Q: What does RPBE//r2SCAN+rVV10 give for the reaction Hf(acac)2* + F* + Sn(acac)2(g) → Hf(acac)3* + SnF(acac)(g) at a top Hf atom (originally bonded to 5 F and 1 O) on amorphous HfO2 surface with an F coverage of 6.7 nm⁻² (1.19 nm² surface cell) (remark: not checked against measurements; a state may be metastable; crowded by its periodic images; one patch of a glass that a learned potential made; the surface is metastable, as it has a lower form)?
A: The ΔE of ligand uptake is 0.80 eV.

Task: estimate the r2SCAN-D4//ωB97X-D3(BJ) result for the removal of one oxygen atom from an isolated NbOCl3 molecule to leave NbCl3 (remark: not checked against measurements).
Answer: bond strength (BDE, 0 K) 7.67 eV

Q: What does r2SCAN+rVV10 give for the etch step COF2(g) → COF (on 1 Al and 1 N) + F (on 1 Al) (COF2 breaking its C-F bond) on bare AlN(10-10) (0.93 nm² cell)?
A: The computed initial thin-slab band gap including surface states is 3.12 eV and the computed thin-slab band gap including surface states with the products adsorbed is 3.20 eV.

Q: What does ωB97M-V//r2SCAN+rVV10 with a CCSD(T) cluster correction give for the ligand transfer F* + Hacac → acac* + HF, which hands acac to a top Si atom (originally bonded to 3 O and 1 F) on amorphous SiO2 surface with an F coverage of 4.1 nm⁻² (1.45 nm² surface cell) (remark: not checked against measurements; one patch of a glass that a learned potential made)?
A: The ΔE_ads before reaction (negative if bound) is -0.69 eV, the ΔEr from isolated reactants to desorbed products is 0.39 eV, the E(adsorbed products) − E(separated reactants) is 0.18 eV and the desorption energy of the gaseous reaction product is 0.21 eV.

Task: estimate the r2SCAN + spin-orbit coupling result for Td-NbIrTe4 (r2SCAN-relaxed structure, a < b < c) (remark: without dispersion, so weakly bound layers or chains may lie too far apart; its Fermi surface is small, so slight doping could change this greatly).
Answer: ⟨vF⟩ 1.92 ×10⁵ m/s

Task: estimate the DD-RSH-CAM result for Zn_i in sellaite (MgF2) (remark: a lower state may be missing; the guest may have taken a host atom's site; this method missed its lab check on levels).
Answer: 300 K emission peak width (FWHM) for capture of a VBM hole by the +1 charge state 1.09 eV

Q: What does HSE06 on r2SCAN+rVV10 geometries give for layered hexagonal (held flat) Al0.75Sc0.25N with Y on 12.5% of the cation sites (stress-free, one quasi-random Al30Sc12Y6N48 cell) (remark: not checked against measurements)?
A: The valence-band-edge shift from the wurtzite phase, referenced to the anions is 1.17 eV and the conduction band minimum relative to that of the wurtzite phase, anion-aligned is -0.54 eV.

Q: What does r2SCAN + transition-state theory with a kT/h prefactor give for oxygen vacancy near the Si4O5N2/Si(001) interface (0.3 Å into the amorphous Si4O5N2 from interface 1, total charge 0, reaction: Si-Si + HF → Si-F + H-Si) (remark: one path at one site in one model; the reactants have a lower arrangement; not checked against measurements)?
A: The log10 kf (kf in s⁻¹, ZPE-corrected) at 125 °C is 10.1 and the log10 kf (kf in s⁻¹, ZPE-corrected) at 400 °C is 11.5.

Task: estimate the HSE06 on r2SCAN+rVV10 geometries result for tetragonal (P42/nmc) HfO2 with W on 6.25% of the cation sites and compensating vacancies on 3.12% of the cation sites (stress-free, one quasi-random Hf29W2O64 cell) (remark: the same calculation in r2SCAN+rVV10 missed its lab check; the tetragonal cell is distorted, and is tetragonal only on average).
Answer: energy relative to the polar orthorhombic Pca2_1 phase 16.5 meV per formula unit

Q: What does DFT-r2SCAN give for vacancy-mediated Ru diffusion in Nb (Im-3m, #229) (substituting for Nb, as a complex with a vacant Nb site)?
A: The QTAIM charge of Ru in the ground-state configuration is -1.56 e, the magnetic moment of the ruthenium atom in the minimum-energy configuration is 0.0 μ_B, the ΔV_rel (ground state) is -13.5 Å3 and the shortest Ru-Nb distance in the lowest-energy state is 2.77 Å.

Task: estimate the DFT (LDA) result for a parallel bilayer of MoSe2 in AbA BcB stacking (at +4% biaxial strain, sites lettered from the bottom, anions in capitals) (remark: not checked against measurements).
Answer: spacing of the atomic planes bounding the van der Waals gap 2.942 Å, electrostatic potential jump from the vacuum below to the vacuum above -88.4 mV, rigid-layer shear mode frequency 21.4 1/cm, rigid-layer breathing mode frequency 32.8 1/cm, energy spacing between the highest and second-highest valence bands at K 99 meV and site-averaged interlayer electrostatic potential difference φ_upper − φ_lower -85.7 mV

Q: What does RPBE give for the fcc Cu(111) / 3 Cl atoms per nm² / fcc Cu(111) junction (listed from the bottom up, close-packed rows parallel, the two leads aligned) (remark: the same calculation in r2SCAN missed its lab check; an idealized interface)?
A: The work of separation at the weakest cut is 1.10 J/m2.